First-principles data

OsAl (Pm-3m, cubic), N at a vacancy trap on the Os sublattice by PBEsol on rescaled r2SCAN geometries (remark: not checked against measurements) -> log10 of the vacancy-to-host-atom ratio at which half of the nitrogen is trapped at 100 °C -9.1, log10 of the vacancy-to-host-atom ratio at which half of the nitrogen is trapped at 400 °C -5.4, log10 of the vacancy-to-host-atom ratio at which half of the nitrogen is trapped at 800 °C -3.7
reaction Ti(N(CH3)2)(NH3)* → Ti(N(CH3)2)* + NH3* on N/Ti-terminated TiN(100) by rev-vdW-DF2 -> titanium-nitrogen distance in the activated complex (bond being broken) 3.09 angstrom, imaginary frequency of the transition state (magnitude, rigid slab) 26 1/cm, net Bader charge on the adsorbate in the activated complex 0.44 e, ZPE correction to Ea,fwd -0.01 eV
Ga dangling bond (backed by three N) with added H near the interface of SiO2 on GaN(1-100), 0.6 Å from interface 1 on the GaN side by HISS (remark: one site in one model; a metastable level in HSE06; a lower structure may be missing; the passivant doesn't stay bonded at the defect; the defect moves or rebonds away from this site; the same calculation in HSE06 missed its lab check) -> +2/+1 trap level above the GaN valence band edge 2.77 eV, +1/0 trap level above the GaN valence band edge 1.57 eV
neutral P atom interacting with a neutral Au atom in vacuum, lowest state found, E(AB) − E(A) − E(B) by scalar-relativistic CCSD(T) (remark: not checked against measurements) -> V(r = 1.1 Å) 81.10 eV, V(r = 1.2 Å) 50.29 eV, V(r = 1.3 Å) 30.98 eV, V(r = 1.4 Å) 18.63 eV, V(r = 1.5 Å) 10.64 eV, V(r = 1.6 Å) 5.469 eV